compound & space group & system & functional & result & lab value \\
\hline
Ag$_{2}$HgPo$_{4}$Si & I$\bar{4}$, tetragonal & - & r2SCAN+rVV10 & volumetric mass density 7.76 g cm⁻³; energy relative to the most stable decomposition products 114 meV atom⁻¹; atomization energy per atom 2.62 eV/atom; Fermi-level density of states 0.01 per eV per atom & - \\
strontium nitride hydride (Sr$_{2}$NH) & R$\bar{3}$m, rhombohedral & - & r²SCAN & volumetric mass density 3.99 g cm⁻³; atomization energy per atom 3.44 eV/atom & - \\
BaCdCs$_{2}$F$_{6}$ & Fm$\bar{3}$m, cubic & no spin & r²SCAN & volumetric mass density 4.87 g cm⁻³; atomization energy per atom 4.13 eV/atom & - \\
AlAuBe & F$\bar{4}$3m, cubic & - & r²SCAN & volumetric mass density 8.02 g cm⁻³; energy relative to the most stable decomposition products 139 meV atom⁻¹; atomization energy per atom 3.77 eV/atom; Fermi-level density of states 0.34 per eV per atom & - \\
alpha-KHF2 & I4/mcm & - & r²SCAN & volumetric mass density 2.45 g cm⁻³; energy relative to the most stable decomposition products -53 meV atom⁻¹; atomization energy per atom 3.66 eV/atom & density 2.37 g/cm³ \\
LaFeO4 & I41/amd & - & r2SCAN+U & volumetric mass density 4.76 g cm⁻³; energy relative to the most stable decomposition products 203 meV atom⁻¹ & - \\
Cs2ZnGeO4 & I-4 & - & r2SCAN+U & volumetric mass density 5.40 g cm⁻³ & - \\
MnO$_{4}$V & P2$_{1}$/c, monoclinic & - & r2SCAN+rVV10 & volumetric mass density 4.96 g cm⁻³; atomization energy per atom 5.69 eV/atom; Fermi-level density of states 0.13 per eV per atom & - \\
BaCu$_{2}$Mg$_{2}$Sn$_{2}$ & R$\bar{3}$m, rhombohedral & - & r²SCAN & volumetric mass density 5.51 g cm⁻³; atomization energy per atom 3.17 eV/atom; Fermi-level density of states 0.28 per eV per atom & - \\
Ni2In-type CoMnSi & P6$_{3}$/mmc, hexagonal & - & PBE & volumetric mass density 6.89 g cm⁻³; energy relative to the most stable decomposition products 48 meV atom⁻¹; atomization energy per atom 4.89 eV/atom; Fermi-level density of states 0.68 per eV per atom & - \\
AgAuF$_{8}$ & C2/m, monoclinic & - & PBE & volumetric mass density 4.71 g cm⁻³; energy relative to the most stable decomposition products 16 meV atom⁻¹; atomization energy per atom 2.38 eV/atom & - \\
BiLa$_{2}$LiO$_{6}$ & P2$_{1}$/c, monoclinic & - & PBE & volumetric mass density 6.91 g cm⁻³; energy relative to the most stable decomposition products 25 meV atom⁻¹; atomization energy per atom 5.48 eV/atom & - \\
BaCu$_{2}$KTe$_{4}$ & I4mm, tetragonal & - & r²SCAN & volumetric mass density 5.72 g cm⁻³; energy relative to the most stable decomposition products 36 meV atom⁻¹; atomization energy per atom 3.28 eV/atom; Fermi-level density of states 0.25 per eV per atom & - \\
Fe$_{2}$Y & P6$_{3}$/mmc, hexagonal & - & PBE & volumetric mass density 6.87 g cm⁻³; energy relative to the most stable decomposition products 21 meV atom⁻¹; atomization energy per atom 4.72 eV/atom; Fermi-level density of states 1.17 per eV per atom & - \\
lead chloride hydroxide (Pb(OH)Cl) & P6$_{3}$mc, hexagonal & - & r2SCAN+rVV10 & volumetric mass density 5.85 g cm⁻³; energy relative to the most stable decomposition products 47 meV atom⁻¹; atomization energy per atom 3.68 eV/atom & Pb(OH)Cl (laurionite, Pnma): density 6.24 g/cm³ (artificial crystals) \\
Cl$_{5}$Na$_{4}$Tl & I4/m, tetragonal & - & r2SCAN+rVV10 & volumetric mass density 3.25 g cm⁻³; energy relative to the most stable decomposition products 47 meV atom⁻¹; atomization energy per atom 3.26 eV/atom & - \\